1. Cu2PdSe4 (space group No. 74), neutral missing Se atom (v_Se) (next to 2 Cu and 2 Pd), 28-atom cell, from the pure elements: MACE-MPA-0 (machine-learned potential) formation energy 0.85 eV
2. CdI2 (space group R-3m): r2SCAN+D3(BJ) electron effective mass 0.60 m_e